Ni2 Pt2 V1 (space group C2/m) by r²SCAN => density 14.41 g/cm³, mean distance to the nearest neighbour 2.567 Å, lattice constant a 8.303 Å, lattice constant b 3.690 Å, lattice constant c 5.875 Å, β of the conventional cell 134.4 °
P4 W1 (space group C2/c) by r²SCAN => formation energy -0.30 eV per atom
Al2 As4 In3 Sb1 (space group Imm2) by HISS+SOC => mean electron effective mass 0.09 electron masses
tetragonal SrTiO3, +2.4% shear strain between [110] and [001] by PET-MAD-S 1.6 (machine-learned potential) => lowest optical phonon at the zone centre (negative if imaginary) -93.22 cm⁻¹
Ag1 Br3 I1 Li3 (space group Cm) by r²SCAN => mean distance from the Li site to its 4 nearest neighbours 2.596 Å
Ge4SSeTe2 (space group R3m), -0.5% biaxial strain in the (0001) plane by HSE12s => theoretical smallest direct gap 0.923 eV, energy relative to the unstrained cell 0.384 meV/atom, mean in-plane stress, positive in tension -0.496 GPa
LaYMn2Co2Sb4 (space group C222) by GGA-PBEsol => formation energy -0.33 eV per atom
B2 Fe1 (space group Pmmn), on the lattice of RuB2 by HSE (remark: without LO-TO splitting) => highest zone-center phonon frequency 721 cm⁻¹